[r²SCAN+rVV10] HfO2 glass, one N2 molecule, single-cell bottleneck in a ring containing 5 hafnium and 5 oxygen atoms, center-to-nearest-atom distance 1.69 Å in the pristine glass, closest approach 2.11 Å between N and O, evaluated at the transition state (remark: a learned potential made the glass; bonds of the glass change; for the intact gas, which may also react with the glass; a lower path may be missing): harmonic wavenumber of the guest with the glass held still (highest mode) = 2320 cm-1, harmonic wavenumber of the guest with the glass held still (2nd highest mode) = 490 cm-1, harmonic wavenumber of the guest with the glass held still (3rd highest mode) = 410 cm-1, harmonic wavenumber of the guest with the glass held still (4th highest mode) = 280 cm-1, harmonic wavenumber of the guest with the glass held still (5th highest mode) = 250 cm-1